DFT results

[our DFT code (PBE-D3)] HF/trifluoroacetic acid at 120 °C and 5000 Pa (remark: the pressure is the additive's, beside 1,000 Pa of HF): saddle-point energy with the helper on the nitride surface = -0.64 eV, additive's share of the nitride etching rate = 0.99, additive-assisted transition-state energy on oxide = 0.03 eV, log10 of the nitride etch rate in nm/min = 2.32, log₁₀ S (selectivity for nitride) = 8.14
[B3LYP-D3(BJ)] HF with O=C(O)C(Cl)(Cl)Cl, 190 °C, 500 Pa (remark: the pressure is the additive's, beside 1,000 Pa of HF): saddle-point energy with the helper on the nitride surface = -0.45 eV, additive-assisted transition-state energy on oxide = 0.22 eV
[PySCF (B3LYP, small basis)] HF in the presence of O=C(O)C(F)(F)C(F)(F)F at 15000 Pa and 120 °C (remark: the pressure is the additive's, beside 1,000 Pa of HF): saddle-point energy with the helper on the nitride surface = -0.46 eV, additive's share of the nitride etching rate = 1, log10 of the nitride etch rate in nm/min = 0.01, log₁₀ S (selectivity for nitride) = 6.75